With PBEsol, we obtain for Cd4BeTe5 [R3m, No. 160] (+2% uniaxial strain along [0001], other dimensions held) a min. optical phonon freq. at Γ (imag. as negative) of 22.72 1/cm.

Calculations on W2P [I4/mcm] with r2SCAN yield a min. optical phonon freq. at Γ (imag. as negative) of 99.45 1/cm.

Calculations on CuPt-ordered GaAlAs2 [R3m, No. 160] with PBEsol yield a computed E_g of 0.81 eV.

Calculations on WAlO4 [Cmmm, No. 65] (-4.5% uniaxial strain along [001]) with HISS yield a computed E_g of 0.00 eV.

With r2SCAN, we obtain for Mo2GaC [R3m] a V/N of 13.1 Å^3/atom.

With r2SCAN, we obtain for MgYPdCu [F-43m] an E_f of -0.49 eV atom⁻¹.

Calculations on CdZn2Ga [P4/mmm, No. 123] with PBEsol (remark: doubtful) yield an average Fermi velocity of 11.54 10⁵ m/s.

With r2SCAN, we obtain for RbHS [Cmcm] (-1% biaxial strain in the (001) plane) an E_strain of 0.371 meV atom⁻¹ and an average in-plane stress (σ_xx + σ_yy)/2 (tensile > 0) of -0.231 GPa.

With MACE-MPA-0 (machine-learned potential), we obtain for Ta2NbWMo2 [Cmmm] a min. optical phonon freq. at Γ (imag. as negative) of 114.4 1/cm.

Calculations on Al5P3Sb2 [R3m, No. 160] with r2SCAN yield a directionally averaged hole effective mass (harmonic mean) of 0.300 mₑ.

With r2SCAN, we obtain for ZrCo2P2 [P-3m1, No. 164] a V/N of 13.9 Å^3/atom.

With r2SCAN, we obtain for TiCo5 [P-62m, No. 189] (remark: doubtful) a min. optical phonon freq. at Γ (imag. as negative) of 116.7 1/cm.